DFT results

We ran r²SCAN on Na2AgAuSe2 (space group C2/m) and found that its calculated minimum direct energy gap is 2.66 eV and its calculated Eg (with SOC) is 2.17 eV.